Compound & Space group & Case & Method & Remark & Result \\
\hline
Ga3Al3B2P8 & R3m & - & GGA-PBEsol & - & calculated widest gap near the Fermi level 0.670 eV; calculated gap between filled and empty levels 0.670 eV \\
Ti2RuNiSb2 & I-42d & (110) surface, 6.3 Å film & HSE & - & calculated band gap 0.50 eV \\
Au$_8$Pd$_3$ & C2/m, No. 12 & Cd$_\text{Au}$ center (site 3 of 4), site fraction 1/24 & HSE & - & substitution energy -0.90 eV \\
Sn$_2$CuPd$_9$ & P4/mmm, No. 123 & Ag$_\text{Pd}$ center (site 1 of 4), site fraction 1/18 & PET-OMat-S (machine-learned potential) & - & substitution energy -0.04 eV \\
(001) KBr$_3$ surface & P$\bar{1}$, No. 2 & film 21.0 angstroms in thickness & HSE & - & electron affinity 4.19 eV \\
Co$_5$RuTaTi & Pmm2, No. 25 & neutral Va$_\text{Co}$ center (site 5 of 5), supercell of 32 atoms & r²SCAN & - & density of states within about 0.4 eV of the Fermi level 0.746 states/eV per atom; spin polarisation near the Fermi level -70.04 %; net spin moment of the cell 20.18 μB; largest spin moment on one atom 1.627 μB \\
(11$\bar{2}$0) In$_2$AuNiPd surface & P3m1, No. 156 & film 8.7 angstroms in thickness & GGA-PBEsol & - & work function 4.48 eV \\
ordered In$_{1.5}$Al$_{0.5}$NAs & Cm, No. 8 & Sn$_\text{In}$ center (next to 1 N), site fraction 1/12 & r2SCAN+rVV10 & - & density of states within about 0.4 eV of the Fermi level 0.105 states/eV per atom \\
ordered Sn$_{0.125}$Ge$_{0.5625}$Si$_{0.3125}$ & Cm, No. 8 & Bi$_\text{Ge}$ center (site 2 of 9), site fraction 1/27 & GFN1-xTB (tight binding) & - & density of states within about 0.4 eV of the Fermi level 0.179 states/eV per atom \\
ordered Cd$_{0.375}$Hg$_{0.625}$Te & Cm, No. 8 & P$_\text{Te}$ center (site 6 of 8), site fraction 1/16 & DFT-LDA & - & calculated gap between filled and empty levels 0.000 eV \\
AuScSi & P$\bar{6}$m2, No. 187 & neutral Au$_\text{Sc}$ center (site 2 of 2), supercell of 24 atoms & GGA-PBEsol & doubtful: the average over energy may be far from the value at the Fermi level itself, and can even change the other way & density of states within about 0.4 eV of the Fermi level 0.312 states/eV per atom \\
(11$\bar{2}$0) ordered Mg$_{0.2}$Cd$_{0.8}$Se$_{0.4}$Te$_{0.6}$ surface & R3m, No. 160 & film 6.7 angstroms in thickness & HSE & - & ionization energy 5.98 eV \\
(110) CoIrGe$_2$ surface & Fm$\bar{3}$m, No. 225 & film 4.2 angstroms in thickness & PET-OMat-S (machine-learned potential) & - & surface energy 0.74 J/m2 \\
tetragonal HfSrO$_3$ & I4/mcm, No. 140 & Sb$_\text{Hf}$ center, site fraction 1/6 & r2SCAN+rVV10 & doubtful: it includes the strain energy of another functional's geometry & substitution energy 8.16 eV \\
ordered W$_{0.5}$Mo$_{0.5}$STe & Pm, No. 6 & freestanding sheet, N = 2 layers & DFT-LDA & - & cleavage energy 0.40 J/m2 \\
VCrRbCl$_6$ & - & (11$\bar{2}$0)-cut slab, thickness ~9 Å, I replacing the outermost Cl atoms & SOGGA & - & net moment 0.67 μB/atom \\
La2Cu3Ga6 & P31m & - & r²SCAN & - & density of states within about 0.4 eV of the Fermi level 0.488 states/eV per atom \\
RhGaSe3 & - & Sn substituting for Ga in a sheet, 1 in 4 & DFT-LDA & - & work function 5.27 eV \\
K$_2$RbCsOI$_2$ & I4mm, No. 107 & neutral Va$_\text{Rb}$ center, 35 atoms per supercell, pure elements as reference & r2SCAN+D3(BJ) & - & defect formation energy 2.32 eV \\
Al$_3$Cu$_7$ & C2/m, No. 12 & - & OFR2 & - & calculated band gap 0.00 eV \\
Ga$_3$ZnLa & - & (100)-cut slab, thickness ~9 Å, In replacing the outermost Ga atoms & AM05 & doubtful & density of states within about 0.2 eV of the Fermi level 0.371 states/eV per atom \\
(001) SbVO$_4$ surface & P2$_1$/c, No. 14 & film 7.7 angstroms in thickness & HISS & not the ground state; doubtful & electron affinity 4.70 eV \\
Cu$_2$Ni$_7$ & P$\bar{3}$1m, No. 162 & neutral Va$_\text{Ni}$ center (next to 6 Cu and 6 Ni), 27-site supercell, μ_Ni at the Ni-rich limit & GGA-PBEsol & - & defect formation energy 1.36 eV \\
SrCaCd2P3 & Cm & - & HSE & - & energy of formation -0.78 eV/atom \\